Simulation summary

La2HfZrO7 (Cm) | DFT-r2SCAN | max. Γ phonon freq. (computed cell) 787.1 cm^-1 | E_mix (ref. La2Zr2O7 and La2Hf2O7, both C2/m) 0.001 meV atom⁻¹
Sn4PbMgSe5S (Pm) | MACE-MPA-0 (machine-learned potential) | max. Γ phonon freq. (computed cell) 223.0 cm^-1